DFT results

Task: estimate the RPBE//rev-vdW-DF2 result for CH3O adsorbed on the (111) surface of iridium precovered with 1.9 hfac per nm² (1.61 nm² cell, hfac: hexafluoroacetylacetonate) (remark: the same calculation in rev-vdW-DF2 missed its lab check on clean surfaces).
Answer: formation energy taking CH4(g), H2O(g) and H2(g) as reference states 2.10 eV

Task: estimate the RPBE on r2SCAN geometries result for antimony hopping between interstitial positions in Mo3Si (No. 223) (remark: not checked against measurements).
Answer: migration energy for three-dimensional diffusion 2.95 eV, dissolution energy of Sb at the rate-limiting saddle point (reference: bulk antimony) 10.25 eV, ΔE (true interstitial − most stable form, on a host atom's site) 1.83 eV and diffusion barrier between interstitial sites, excluding paths that rest on a host atom's site 1.12 eV

Q: What does ωB97M-V//r2SCAN+rVV10 give for the reaction O-H* + ZrCl4 → O-ZrCl3* + HCl (first ligand exchange) on hydroxylated anatase TiO2(001), with 4.7 terminal OH per nm² (1.28 nm² cell) (remark: not checked against measurements)?
A: The energy of adsorption before reaction, with negative values for bound states is -1.59 eV, the ΔE_rxn from the separated reactants to the separated products is -0.77 eV and the reaction energy from separated reactants to separated products, best site found is -0.91 eV.

Task: estimate the ωB97M-V//ωB97X-D3(BJ) result for the gas-phase dissociation Te(NH2)(NHtBu)⁺ → Te(NH2) + NHtBu⁺ (rearranged) (remark: not checked against measurements; the ion is at best metastable).
Answer: ΔE of dissociation at 0 K -0.22 eV

Q: What does HSE06 at r2SCAN's lattice give for the H_{i}–Mg_{B} complex in cubic BN (charge -2, Cs symmetry, local vibrational mode: the 2nd highest of 3, a bend or wag of H across its bond to B)?
A: The ν_harm is 2147 1/cm.

Task: estimate the r²SCAN result for O at the Σ5 (310)/[001] symmetric tilt GB in body-centred cubic W (solute coverage of one atom per 0.79 nm²) (remark: this method missed its lab check).
Answer: min E_seg vs. interstitial solute in bulk W (E_seg < 0: segregation favored) -2.74 eV

Q: What does PBEsol + harmonic transition-state theory on rescaled r2SCAN geometries and vibrations give for bromine hopping between interstitial positions in AuAl2 (No. 225) (in 1 bar HBr + 1 bar H2, dilute limit assumed, compound phases excluded) (remark: not checked against measurements; the lowest interstitial has a host atom off its site, which may take a high barrier to reach; in the undisturbed crystal it would dissolve less, bind to vacancies much more strongly and perhaps move faster; the barrier differs much at the rougher settings that chose the path; reaching this path from the most stable site may cost more)?
A: The common logarithm of the permeability coefficient in atoms per metre per second at 100 °C is -35.3, the common logarithm of the permeability coefficient in atoms per metre per second at 400 °C is -11.9 and the common logarithm of the permeability coefficient in atoms per metre per second at 800 °C is -0.9.

Task: estimate the PBEsol result for Ruddlesden-Popper-type Sr5Ti4O13 with barium substituting for 4 of the strontium atoms in 2 formula units (lowest arrangement found, stress-free, space group Fmm2, the ideal Ruddlesden-Popper cell's axes a ≤ b) (remark: the same calculation in r2SCAN+rVV10 missed its lab check; functionals disagree on how polar it is; the cell is polar, so this may be a frozen ferroelectric's response).
Answer: a-axis soft-mode frequency 88 1/cm, wavenumber of the soft transverse optical phonon polarised along b 88 1/cm, soft-mode frequency (E ∥ c) 175 1/cm, proportion of the ionic dielectric response along a arising from the soft phonon 0.39, soft-mode share of the b-axis lattice permittivity 0.39 and soft-mode fraction of the ionic dielectric tensor component ε_ion,cc 0.13

Task: estimate the HSE06 ΔSCF on r2SCAN+rVV10 geometries result for a Si atom (in ClH2Si; bonded to 2 H and Cl, and to C of the surface) of reacted SiH2Cl2 (split into ClH2Si (on C and Si) and Cl (on Si)) on bare 4H-SiC(11-20) (coverage 0.93 per nm²) (remark: not checked against measurements; other products may be lower).
Answer: Si 2p3/2 core-electron binding energy shift (ΔCEBE) from Si attached to 2 H and 2 Cl in an isolated SiH2Cl2 molecule -1.57 eV

Q: What does PBEsol on r2SCAN geometries give for a single Mg impurity atom in a borosilicate glass of composition four B to 15 Si (EF = E_CBM − Eg/2) (remark: not checked against measurements; the glass is a bond-switching model)?
A: The thermodynamically stable charge state is 2 e.

Task: estimate the r2SCAN on HSE06 geometries result for the Sr_{Hf}–C_{O} complex in ordered Hf0.5Zr0.5O2 (No. 7) (polar orthorhombic phase, alternating Hf/Zr (001) layers, charge state -1, S = 1/2, O site coordinated by 2 Hf and 1 Zr (average distance 2.11 Å), approximately C1 symmetry).
Answer: total spin population on the C atoms 0.70 electrons, total spin population on the Hf atoms 0.04 electrons, total spin population on the O atoms 0.24 electrons, total spin population on the Sr atoms 0.01 electrons and total spin population on the Zr atoms 0.02 electrons

Q: What does HSE06 give for Al on Si's site next to Ti on Hf's site in HfSiO4 (I41/amd) (charge +1, spin 1, about C1 symmetry, nucleus: Hf with 8 O at 2.05 to 2.29 Å, 2.2 Å from the atom with the most spin)?
A: The site spin magnetisation (Voronoi-cell integration) is -0.009 electrons, the l = 1 component of the spin population in the atom's PAW sphere is -0.001 electrons and the Nd↑ − Nd↓ in the atom's PAW sphere is -0.009 electrons.